First-principles data

Task: estimate the DFT (r2SCAN) result for an extra O atom in amorphous Ti38B25N37 (mean over cells, at the most stable site) (remark: a most stable site has a host atom moved to another place, and a lower one may have been missed; a learned potential made the glass).
Answer: distance from O to the nearest host atom 1.94 Å and coordination number of O 3.7